## Zr4Pt4PbGeSn2 [Cm]
HSE06 results
remark: doubtful: it includes the strain energy of another functional's geometry
enthalpy of mixing ΔH_mix from the R3m end members Zr2Pt2GeSn and Zr2Pt2PbSn: 3.390 meV per atom